Calculated properties

Task: estimate the DD-PBE0 on HSE06 geometries result for a Ga vacancy defect paired with an In-for-Ga substitution (Vac<sub>Ga</sub>–In<sub>Ga</sub>) in alpha-GaN (charge 0, spin 3/2, about Cs symmetry, nucleus: Ga with 4 N at 1.92 to 1.95 Å, 3.88 Å from the atom with the most spin, mean of 2 alike) (remark: the isotropic part lacks core polarization).
Answer: A<sub>iso</sub>(⁶⁹Ga) -31.9 MHz and axial hyperfine coupling constant b of ⁶⁹Ga (with A∥ = a + 2b) -0.36 MHz

Q: What does LDA on r²SCAN+rVV10 geometries give for a shorted capacitor of wurtzite Ga0.67Sc0.33N (0001) between Ti-ended TiC(111) electrodes (8 cation planes thick, ordered alloy with zigzag chains of the rarer cation, rock-salt TiC strained to fit the film, single domain) (remark: the same calculation in HSE06 missed its lab check; the electrode is strained by up to 6.3%; an interface reacted; rough, as the potential in the film isn't linear)?
A: The n-type Schottky barrier with polarisation pointing away from the interface is 1.02 eV, the E<sub>C</sub> − E<sub>F</sub> at the interface that the polarisation points towards is 0.60 eV, the hole Schottky barrier height with polarization pointing away from the interface is 2.04 eV and the E<sub>F</sub> − E<sub>V</sub> at the interface that the polarisation points towards is 2.46 eV.

Q: What does HSE06-D3(BJ)//r²SCAN+rVV10 give for the ligand transfer F* + In(CH3)3 → CH3* + InF(CH3)2, which hands CH3 to a top Hf atom (originally bonded to 5 F and 3 O) on F-covered monoclinic HfO<sub>2</sub>(-111), 18.3 F atoms/nm² (periodic surface cell, 1.31 nm² in area) (remark: not checked against measurements; the starting site has a lower form; the surface is metastable, as it has a lower form)?
A: The initial-state adsorption energy E<sub>ads</sub> (negative values indicate binding) is -0.71 eV, the E<sub>rxn</sub>, isolated reactants to isolated products is 0.99 eV, the energy change from the separated reactants to the products as adsorbed, desorption not included is -1.19 eV and the desorption energy of the gaseous reaction product is 2.18 eV.

Task: estimate the r²SCAN+rVV10 result for ferroelectric Pca21-phase ZrO<sub>2</sub> with uncompensated V_O (1.56% of O sites) ((001) film, 0% biaxial strain, Zr<sub>32</sub>O<sub>63</sub> supercell, uniform switching with O crossing the cation planes via Pbcm) (remark: this method missed its lab check; real films switch at far lower fields).
Answer: intrinsic coercive field from max. dE/dP along the path, forward switching 13.2 MV/cm and backward-switching intrinsic E<sub>c</sub>, from the steepest gradient of the energy–polarization path 13.2 MV/cm